Simulation summary

Within r2SCAN meta-GGA, LaPdCuZn (R3m) is found to have a volume of 20.0 Å³ per atom.
Within SCAN+rVV10, Y₂AuIr (Fm3̄m) is found to have a volume of 20.8 Å³ per atom.
Sc₄Se₃Te₃ (R3̄m) ((0001) plane strained biaxially by -0.75%) was studied in r2SCAN+D3(BJ), where its volume equals 26.6 Å³ per atom.
Within PET-OMAD-S (machine-learned potential), Zr6CuSn (Pm-3) is found to have a volume of 20.4 Å³ per atom.
SbGa₃P₄ (P3m1) was studied in GFN1-xTB (tight binding), where its volume equals 23.6 Å³ per atom.
Within PET-OMat-S (machine-learned potential), YSc₂AlN₄ (Pmmm) is found to have a volume of 11.7 Å³ per atom.
Within r2SCAN meta-GGA, SrLaZn₂Si₂ (C2/m) is found to have a volume of 23.1 Å³ per atom.
SnGe₄Si₇ (P3m1) ((0001) plane strained biaxially by -1.5%) was studied in PET-OMat-S (machine-learned potential), where its volume equals 22.0 Å³ per atom.
Within HSE06 hybrid DFT, PbMoF₆ (P312) (-3% strain applied along the [0001] axis) is found to have a volume of 17.7 Å³ per atom.
Within GGA-PBEsol, BaCaBi (P4/nmm) is found to have a volume of 37.6 Å³ per atom.
SbAlF6 (R-3) was studied in optB88-vdW, where its volume equals 13.1 Å³ per atom.
CrPd₆Au₂ (C2/m) was studied in HSE06 hybrid DFT (remark: not the ground state), where its volume equals 15.6 Å³ per atom.